## orthorhombic Y₂AgGe₆ (space group Amm2), in the Y₂CuGe₆ lattice
r2SCAN results
remark: doubtful: the k-mesh, or the interpolation on it, may be too coarse
electronic density of states near the Fermi level (within about 0.2 eV): 0.237 states/eV per atom

## orthorhombic Co₂Cu₃Al₄ (space group Pmmm)
mBEEF results
electronic density of states near the Fermi level (within about 0.2 eV): 0.413 states/eV per atom
near-EF spin polarization: -24.66 %
largest local spin magnetic moment μ_spin: 1.874 μB

## orthorhombic HfVMo₂N₂ (space group Amm2), in the TiVMo₂N₂ lattice
LDA results
electronic density of states near the Fermi level (within about 0.2 eV): 0.592 states/eV per atom

## rhombohedral PbZnTe₂ (space group R-3m), under an applied pressure of 1 GPa
AM05 results
electronic density of states near the Fermi level (within about 0.2 eV): 0.204 states/eV per atom
average band velocity magnitude at EF: 5.639 10⁵ m/s

## monoclinic Sr₂CaTl₂As₄ (space group C2/m)
vdW-DF results
electronic density of states near the Fermi level (within about 0.2 eV): 0.102 states/eV per atom

## Fe2PtGa3 (space group P4/mmm)
WC results
electronic density of states near the Fermi level (within about 0.2 eV): 0.800 states/eV per atom
largest local spin magnetic moment μ_spin: 0.000 μB

## hexagonal Nb₅Ta (space group P-62m), in the Hf₅Ta lattice
HSE06 results
electronic density of states near the Fermi level (within about 0.2 eV): 1.346 states/eV per atom

## TaNiGa (space group Cmcm)
HSE06 results
electronic density of states near the Fermi level (within about 0.2 eV): 0.267 states/eV per atom

## Co2FeNiS6 (space group R3), +1.5% uniaxial strain along [0001], other dimensions held
PBEsol results
electronic density of states near the Fermi level (within about 0.2 eV): 0.447 states/eV per atom
strain energy: 1.623 meV/atom
uniaxial tensile stress (negative in compression): 2.791 GPa

## Pd3Ag2 (space group P4/mmm), +1% biaxial strain in the (001) plane
r2SCAN results
electronic density of states near the Fermi level (within about 0.2 eV): 0.769 states/eV per atom
strain energy: 1.389 meV/atom
mean in-plane stress (negative in compression): 1.044 GPa

## monoclinic TiNbGaC (space group Pm)
r2SCAN results
electronic density of states near the Fermi level (within about 0.2 eV): 0.414 states/eV per atom

## trigonal Sc₂TiAs₃ (space group P-3m1)
r2SCAN results
electronic density of states near the Fermi level (within about 0.2 eV): 0.403 states/eV per atom

## tetragonal URuGa₅ (space group P4/mmm)
HSE06 results
remark: not the ground state
electronic density of states near the Fermi level (within about 0.2 eV): 0.374 states/eV per atom
near-EF spin polarization: 10.06 %

## tetragonal Zr₅TaSi₄ (space group P4/m)
PBEsol results
electronic density of states near the Fermi level (within about 0.2 eV): 0.624 states/eV per atom

## orthorhombic Ru₃Ni (space group Pmm2), (001)-plane biaxial strain: -0.75%
LAK results
electronic density of states near the Fermi level (within about 0.2 eV): 1.041 states/eV per atom
average band velocity magnitude at EF: 3.420 10⁵ m/s
strain energy: 2.409 meV/atom
mean in-plane stress (negative in compression): -3.845 GPa

## TaRhCoPt (space group Pmmm)
r2SCAN results
electronic density of states near the Fermi level (within about 0.2 eV): 0.296 states/eV per atom
average band velocity magnitude at EF: 3.859 10⁵ m/s
near-EF spin polarization: -65.09 %
largest local spin magnetic moment μ_spin: 1.219 μB

## monoclinic TiNb₂TaC₄ (space group P2/m)
BEEF-vdW results
electronic density of states near the Fermi level (within about 0.2 eV): 0.345 states/eV per atom

## Ta2V3W (space group R-3m), +1% biaxial strain in the (11-20) plane
HISS+SOC results
electronic density of states near the Fermi level (within about 0.2 eV): 0.241 states/eV per atom

## monoclinic AgCuZn₄ (space group C2/m)
LDA (VWN) results
electronic density of states near the Fermi level (within about 0.2 eV): 0.211 states/eV per atom

## tetragonal Y₂CoNi₄Ge₃ (space group P-4m2)
PBEsol+SOC results
electronic density of states near the Fermi level (within about 0.2 eV): 0.852 states/eV per atom
largest local spin magnetic moment μ_spin: 1.559 μB
maximum absolute local orbital moment: 0.118 μB

## FeNiAs (space group P-62m), spins parallel
optB86b-vdW results
electronic density of states near the Fermi level (within about 0.2 eV): 0.849 states/eV per atom
near-EF spin polarization: -57.65 %
largest local spin magnetic moment μ_spin: 1.549 μB

## Pt3Te2 (space group R32), +1.5% biaxial strain in the (11-20) plane, other dimensions held
mBEEF results
electronic density of states near the Fermi level (within about 0.2 eV): 0.331 states/eV per atom

## corundum-type vanadium sesquioxide
r2SCAN results
electronic density of states near the Fermi level (within about 0.2 eV): 0.507 states/eV per atom
near-EF spin polarization: 100 %
largest local spin magnetic moment μ_spin: 1.903 μB
measured: ordered moment = 1.2 μB (for V)

## hexagonal MgAuB₄ (space group P6/mmm)
HSE06 results
electronic density of states near the Fermi level (within about 0.2 eV): 0.195 states/eV per atom